compound  space group  theory  remark  energy of mixing from ZrTiPd2 and ZrHfPd2 in the P4/mmm structure [meV/atom]
Zr3HfTi2Pd6  Cmmm, no. 65  DFT (LDA)  doubtful: it includes the strain energy of another functional's geometry  3.245